{"formula": "diamond-cubic Ge", "sg": "Fd-3m", "case": "Co on Ge's site, at the measured lattice, charge -2, spin 3/2, about Td symmetry, nucleus: Co with 4 Ge at 2.35 to 2.36 Å, part of the defect and with the most spin", "xc": "r2SCAN on HSE06 geometries", "remark": "transition-metal guests' couplings missed their lab check; the orbital term is left out, and may be large; in a test radical the isotropic part was over 25% off the all-electron value", "A_iso(⁵⁹Co) [MHz]": -33.8, "⁵⁹Co anisotropic HFCC T (A∥ = a_iso + 2T) [MHz]": 0.00}
{"formula": "MgO (magnesia)", "case": "cobalt-on-magnesium substitution (CoMg), charge +2, spin 1/2, about D3d symmetry, nucleus: Co with 6 O at 1.92 Å, part of the defect and with the most spin", "xc": "DD-PBE0 on HSE06 geometries", "remark": "transition-metal guests' couplings missed their lab check; the orbital term is left out, and may be large", "A_iso(⁵⁹Co) [MHz]": -84.2, "⁵⁹Co anisotropic HFCC T (A∥ = a_iso + 2T) [MHz]": 132}